Computed values

crystal & space group & case & functional & remark & result \\
\hline
Mo(110)-(2×1) with 0.5 ML of O in threefold hollow sites & - & surface Mo atom (bonded to O and 10 Mo, and to O of the adsorbate; 1.1 Å below the adsorbate-free surface's top heavy atom) beside intact adsorbed acetone, coverage 0.89 per nm² & r²SCAN ΔSCF on r²SCAN+rVV10 geometries & - & Mo 3d5/2 core-level binding energy (CLBE, Fermi-level reference, aligned to one measured peak) 228.22 eV; XPS chemical shift of Mo 3d5/2 from the substrate component 0.32 eV; Mo 3d5/2 core-level shift excluding final-state screening, relative to the same line of the substrate 0.46 eV; final-state contribution to the Mo 3d5/2 core-level shift relative to the substrate peak -0.14 eV \\
CuAl$_{2}$ & I4/mcm & stoichiometric crystal & PBEsol + transition-state theory with r²SCAN vibrations & the same calculation in r2SCAN missed its lab check on diffusion in compounds; a lower path may exist & local Arrhenius slope −k$_{B}$ ∂ln D/∂(1/T) at 300 °C for net-transport, non-tracer D of whole formula units along c 1.91 eV; common logarithm of the c-axis net-transport diffusivity (not the tracer value) of whole formula units in cm²/s at 100 °C -27.1; common logarithm of the c-axis net-transport diffusivity (not the tracer value) of whole formula units in cm²/s at 300 °C -18.1; common logarithm of the c-axis net-transport diffusivity (not the tracer value) of whole formula units in cm²/s at 400 °C -15.6 \\
pristine Ru(0001) surface & - & reaction Ta(NMe2)5 → Ta(NMe2)4* + NMe2* (dissociative adsorption), 1.01 nm² cell & RPBE//r²SCAN+rVV10 & not checked against measurements & adsorption energy before reaction, E(adsorbed) − E(separated) 2.52 eV; energy of reaction from isolated reactants to product, at the best site identified 1.26 eV \\
near-interface O vacancy in SiO$_{2}$/GaN(1-100) & - & 2.2 Å into the amorphous SiO2 from interface 2, at a site bonded to 2 Si & HSE06 & one site in one model; a metastable level; this method missed its lab check; includes rebonding & vertical charge transition level above the GaN VBM (charge +1 → 0) 2.64 eV; E$_{rel}$ (q: +1 → 0, after the vertical transition) 1.71 eV; vertical charge transition level above the GaN VBM (charge 0 → +1) -0.11 eV; E$_{rel}$ (q: 0 → +1, after the vertical transition) 1.05 eV; ΔQ between the relaxed geometries of charge states +1 and 0 2.7 amu^½ Å \\
TaNiP & Pnma & r2SCAN structure, axes b < a < c & LAK + Boltzmann transport with a constant mean free path & not checked against measurements & orbital MR (B ⊥ I, Bλ = 100 T nm, three-axis average) 6.9 %; orbital MR (B ⊥ I, Bλ = 1000 T nm, three-axis average) 190 %; longitudinal orbital MR ratio [ρ(B) − ρ(0)]/ρ(0) at Bℓ = 100 T nm, three-axis mean 3.8 %; longitudinal orbital MR ratio [ρ(B) − ρ(0)]/ρ(0) at Bℓ = 1000 T nm, three-axis mean 45 % \\
low-density amorphous InGaZnO$_{4}$ (5.24 g/cm³) & - & O atom (neighbours Ga at 1.80 Å (which has 3 O), Zn at 1.90 Å (4 O), In at 2.12 Å (5 O); 2.81 Å from the defect) at an O vacancy holding one H (charge +1; as H on metal; the missing O was bonded to 2 Ga and 1 Zn; nearest metals Ga at 1.8 Å, Ga at 1.9 Å, Zn at 2.6 Å, Zn at 3.0 Å and Zn at 3.2 Å) & r2SCAN & not checked against measurements; a learned potential made the glass; without the cell's charged background, about 0.2 eV higher per unit of positive charge; with the core hole its sign may differ & initial-state O 1s core-level shift (CLS) from the mean O binding energy in the defect-free film 0.00 eV; O 1s BE shift (initial state only, same atom, defective minus pristine) 0.42 eV \\
CH$_{3}$NCCH$_{2}$* → CH$_{3}$NCCH* + H* on the Al-terminated RuAl(100) surface & - & - & rev-vdW-DF2 & this method missed its lab check & transition-state energy relative to the adsorbed reactant 1.49 eV; E$_{TS}$ relative to the gas-phase reactant -1.00 eV \\
AuAl2 & Fm-3m & interstitial Cl, most stable site, Cl next to 4 Al and 1 Au, host Au displaced off the lattice sites & r2SCAN & rough, from a coarse k-mesh & relaxation volume ΔV$_{rel}$ 24.3 Å3 \\